- cleavage of Co(CH2CHCH2)(CO)3* into Co(CH2CHCH)(CO)3* + H* on a CoSi2(111) slab terminated by Si and pre-covered by 2.7 N(CH3)2 per nm², 1.49 nm² cell: optB88-vdW//rev-vdW-DF2 (remark: the same calculation in rev-vdW-DF2 missed its lab check on clean surfaces' barriers; it binds differently on the clean surface) energy of the transition state less that on the clean surface, both relative to the gas -0.02 eV
- C on N's site with added H near the interface of Si3N4 on the polar faces of GaN, 3.9 Å into the GaN from interface 1, the Ga face, (0001), of GaN against Si3N4: DFT (r2SCAN) (remark: one site in one model; not checked against measurements) binding energy (positive if bound) relative to a free H atom (charge 0 before and after) 3.21 eV, binding energy (positive if bound) relative to a free H atom (Fermi level at the VBM of GaN) 3.21 eV, binding energy (positive if bound) relative to a free H atom (Fermi level at mid-gap of GaN) 2.53 eV, binding energy (positive if bound) relative to a free H atom (Fermi level at the CBM of GaN) 1.35 eV
- first transition state in the aqueous cleavage of the B-O bond of B(OH)2-OSi(OH)3 (a cluster model of borosilicate glass) by acid hydrolysis with H3O⁺, 2 further explicit waters, etchant at 1 mol/L, associative path; at this point: B-O forms: ωB97M-V/SMD//B3LYP-D4 B-O Wiberg bond order (bond to the leaving group) 0.87, intrinsic atomic orbital charge on the central B 0.93 e, intrinsic atomic orbital charge on the leaving O -0.89 e, B-O Wiberg bond order (forming bond) 0.33
- TaO(OH)2–OTaO(OH)2 + H2O (aqueous Ta–O cleavage, Ta2O5 cluster model), 4 further explicit waters, in pure water, hydrolysis: ωB97M-V/C-PCM//B3LYP-D4 (remark: this method missed its lab check; the change with temperature is unreliable; the metal has fewer neighbors than in many solids, so may react far more easily than its film; the metal may hold too few waters; ωB97M-V's barriers on metals are below measured ones; forms with a further bridge, which can be much lower, were left out) log10 of the Eyring rate per bond in s⁻¹ (80 °C, in pure water) 0.3, log10 of the Eyring rate per bond in s⁻¹ (160 °C, in pure water) 2.5
- quartz (SiO2) in P3_221, C_O-F_O associate, net spin 1 μB at charge +2 and 0 μB at charge +1, in a metastable form at charge +1: DD-r2SCAN (remark: one charge is never the lowest (negative U); a lower electronic state was found; the pair isn't bound at some charges; such values missed their lab check) vertical emission energy if radiative (electron capture at charge +2) 3.65 eV, vertical photoionization energy (electron release from charge +1) 8.55 eV, vertical emission energy if radiative (hole capture at charge +1) 2.04 eV, vertical photoionization energy (hole release from charge +2) 6.93 eV
- Cu in Fm-3m, ordered alloy with Cr on 1 of 16 Cu sites, neutral Cu15Cr cell of symmetry Im-3m, in tension along [110], other stresses relaxed: DFT (r2SCAN) magnetic moment (per 16-atom cell, at 0% tensile strain) 4.14 μB, magnetic moment (per 16-atom cell, at 1% tensile strain) 4.15 μB, magnetic moment (per 16-atom cell, at 2.5% tensile strain) 4.16 μB, magnetic moment (per 16-atom cell, at 5% tensile strain) 4.17 μB, magnetic moment (per 16-atom cell, at 6.2% tensile strain) 4.18 μB, magnetic moment (per 16-atom cell, at 7.5% tensile strain) 4.18 μB
- SiGe (F-43m) with Mg on 6.25% of the Ge sites (1.5×10²¹ cm⁻³), ordered alloy, periodic array of neutral dopants, at the undoped r2SCAN lattice, no spin-orbit coupling: LAK on r2SCAN geometries (remark: the same calculation in HSE06 missed its lab check) calculated change in the band gap on doping (between the host-like band edges) -0.296 eV
- unpassivated θ-TaN(0001), Ta-terminated, ordered monolayer of the carboxylic acid C13H26O2 (R-COOH → RCOO* + ½ H2, R = dodecyl), 5.38 molecules per nm², 2 per cell: r2SCAN+rVV10 on rev-vdW-DF2 geometries (remark: this kind of calculation missed its lab check; such changes were mostly too negative; a carboxylate has bent over, and binds through its carbon too) change in work function on coating -1.84 eV
- HfZrO4 in Pc, C_O-V_O associate, polar orthorhombic phase, Hf and Zr in alternate (001) planes, charge +2, at a 3-fold site of O, C1 symmetry, local vibrational mode: the only one, an asymmetric Zr-C-Hf stretch: DFT (r2SCAN) (remark: its lab check passed, but had no case like this; may lie within the host's longitudinal optical band) isotope shift of the harmonic wavenumber (¹³C in place of ¹²C at the defect's C) -25.2 cm-1, isotope shift of the harmonic wavenumber (¹⁸O in place of ¹⁶O at an O 1.57 Å from the defect's C) -2.1 cm-1
- amorphous In-Ga-Zn-O (In:Ga:Zn = 3:1:1), Zn atom (bonded to 4 O; 1.96 Å from the defect) at an O vacancy with one H 3.9 Å away (charge +1; as H on metal; the missing O was bonded to 1 In and 3 Zn; the metals nearest to the vacant site are Zn at 2.0 Å, Zn at 2.1 Å, Zn at 2.4 Å, In at 2.5 Å and In at 3.0 Å): DFT (r2SCAN) (remark: such values missed their lab check; a learned potential made the glass) quadrupole coupling C_Q of ⁶⁷Zn 27.5 MHz, field-gradient asymmetry η 0.44
- amorphous indium gallium oxide with an atomic In:Ga ratio of 3:1, In atom (with a share of the trapped electrons; neighbours O at 2.15, 2.15, 2.20, 2.28 and 2.33 Å; nearest metal In at 2.96 Å; 3.13 Å from the defect) at interstitial H (charge -1; as a hydroxyl; nearest metals Ga at 2.4 Å, In at 2.6 Å, In at 2.7 Å, In at 2.8 Å and In at 2.9 Å): DFT (r2SCAN) (remark: a learned potential made the glass; metals trap two of the electrons, and in HSE06 such forms are almost never as stable as charge +1; includes a lasting rearrangement of the glass) gain of s electrons in the atom's sphere (relative to the same atom without the defect) 0.05
- initially adsorbate-free Mo(110) slab with Cl added at an areal density of 7.2 nm⁻², recoil ejection of MoCl2 from the surface, kick along the outward normal to the group MoCl2 as a whole with ligands that it shared with its neighbours, which has 10 Mo-Mo and 4 Cl-Mo bonds to the surface and whose Mo lies 1.90 Å below the highest atom, 0.84 nm² cell at 0 K, one trajectory after a recoil of 9.827 eV: r2SCAN molecular dynamics greatest force pulling the MoCl2 back 4.79 eV/Å, rise of the MoCl2 at the greatest force 1.01 Å, angle of its flight from the normal (as the MoCl2 comes clear) 34 degrees, kinetic energy of its lateral motion (as the MoCl2 comes clear) 0.16 eV, kinetic energy of its rotation and vibration (as the MoCl2 comes clear) 0.14 eV, kinetic energy of the slab (as the MoCl2 comes clear) 0.70 eV
- wurtzite AlN, As_i, neutral, 1 unpaired electron, averaged over directions: r2SCAN + T-matrix and Boltzmann transport (remark: this method missed its lab check; leaves out scattering by the defect's spin or reorientation) threshold defect concentration (lowering the lattice thermal conductivity at 300 K by 10%) 1.7e+18 cm⁻³, threshold defect concentration (lowering the lattice thermal conductivity at 300 K by 50%) 2.9e+19 cm⁻³
- monoclinic HfO2 in P21/c, Lu on Hf's site next to Y on Hf's site, charge -1, spin 1/2, about C1 symmetry, nucleus: O with 1 Hf at 2.10 Å, 1 Lu at 2.24 Å and 1 Y at 2.34 Å, with the most spin: r2SCAN on HSE06 geometries (remark: this charge is never the stable one) quadrupole coupling eQVzz/h of ¹⁷O -12.8 MHz, net spin on the atom (in its Voronoi cell) 0.704 electrons
- ferroelectric LiNbO3 in R3c, interstitial Pd: hybrid DFT (HSE06) (remark: this charge state isn't settled) distance from the Pd atom to its nearest neighbour, O (charge +5) 1.95 Å
- a shorted capacitor of polar (Pca21) Hf0.5Zr0.5O2 (001) between W(110) electrodes, 8 cation planes thick, ordered alloy, bcc W strained to fit the film, abrupt single-domain model, polarization counted from cubic fluorite, with Sc in place of all the outermost cations and 1/2 O removed for each outermost cation at its top interface, polarized away from the top interface, at the interface that the polarization points toward: r2SCAN+rVV10 (remark: not checked against measurements) distance from the film's outermost cations to the electrode's first plane 2.58 Å, buckling of the electrode's first plane 0.34 Å, Bader charge of the nearer half of the electrode 0.06 e/nm², mean Bader charge of the film's outermost O -1.26 e, greatest height of the film's O beyond its outermost cations 0.94 Å